AM05+U gives MgErIr4 (space group F-43m) a net magnetic moment μ of 0.50 μ_B/atom.